DFT results

Compound; System; Theory; Remark; Gain of s electrons in the atom's sphere (relative to the same atom without the defect)
amorphous InGaZnO4 (cooled at 270 K/ps); "In atom (with a share of the trapped electrons; neighbours O at 2.14, 2.24, 2.25 and 2.48 Å; nearest metal In at 2.86 Å; 1.78 Å from the defect) at an O vacancy holding one H (charge -1; as H on metal; the missing O was bonded to 2 In and 1 Ga; nearest metals In at 1.8 Å, Ga at 2.1 Å, In at 2.4 Å, In at 3.5 Å and Ga at 3.5 Å)"; DFT-r2SCAN; "a learned potential made the glass; it may ionize in a larger cell; metals trap two of the electrons, and in HSE06 such forms are almost never as stable as charge +1"; 0.23